DFT results

[HSE] Ca2 O6 Ti1 Zr1 (space group P4/mmm, no. 123): theoretical energy band gap = 3.92 eV
[HSE06@PBE] BaSrHf2O6 (space group P4/mmm): theoretical energy band gap = 5.37 eV